Computed values

Formula & Space group & System & Functional & Remark & Result \\
\hline
orthorhombic Co$_{2}$Cu$_{2}$NiAg & Amm2 & - & PBEsol & - & density of states within about 0.2 eV of the Fermi energy 1.233 states/eV per atom; degree of spin polarisation around E$_{F}$ -72.43 %; maximum site-projected spin moment 1.710 μ_B \\
hexagonal Ba$_{5}$As$_{3}$ & P6$_{3}$/mcm & +4.5% biaxial strain in the (0001) plane, other dimensions held & MACE-MPA-0 (machine-learned potential) & - & energy relative to the unstrained structure 34.97 meV/atom; average in-plane stress (σ$_{xx}$ + σ$_{yy}$)/2 (tensile > 0) 2.927 GPa \\
MoNb2AlC3 & R3m & - & PBEsol & - & formation energy -0.2 eV per atom \\
rhombohedral ScNiCr$_{2}$O$_{6}$ & R3 & -3.6% uniaxial strain along [11-20] & PBEsol & - & atomic volume 10 A^3/atom \\
tetragonal Mg$_{2}$AgAlSe$_{4}$ & I$\bar{4}$2m & - & r2SCAN & - & compression modulus 54 GPa \\
Ba6MgHg & I4/mmm & - & vdW-DF-C09 & without LO-TO splitting & highest-frequency Γ mode without LO–TO splitting 188 cm-1 \\
monoclinic ordered Sn$_{1.5}$Si$_{1.5}$N$_{4}$ & C2 & - & PET-OMat-S+D3(BJ) (machine-learned potential) & - & compression modulus 174 GPa \\
Zr2HfS2Se4 & P3m1 & +1.5% biaxial strain in the (0001) plane, other dimensions held & r²SCAN+rVV10 & - & mean NN distance 2.640 Å; shortest Hf–neighbor distance in the first coordination shell 2.564 Å; longest Hf–neighbour distance in the first coordination sphere 2.689 Å \\
monoclinic Cd$_{6}$STe$_{5}$ & C2/m & - & MACE-MPA-0 (machine-learned potential) & - & compression modulus 24 GPa \\
orthorhombic Cu$_{5}$In$_{2}$ & Cccm & - & r²SCAN+rVV10 & - & formation energy 0.0 eV per atom \\
orthorhombic aluminum tetraoxycarbide (Al$_{4}$CO$_{4}$) & Cmc2$_{1}$ & +2% biaxial strain in the (001) plane, other dimensions held & r2SCAN & - & average in-plane stress (σ$_{xx}$ + σ$_{yy}$)/2 (tensile > 0) 6.393 GPa \\
tetragonal Sr$_{2}$MgPd$_{4}$Sb$_{3}$ & P$\bar{4}$m2 & +3.6% biaxial strain in the (100) plane & r2SCAN & - & c-axis lattice parameter 11.21 Å; volumetric mass density 6.919 g/cm³; mean NN distance 2.836 Å; shortest Pd–neighbor distance in the first coordination shell 2.683 Å; longest Pd–neighbour distance in the first coordination sphere 2.781 Å; relative change in the (100) interplanar spacing -2.925 % \\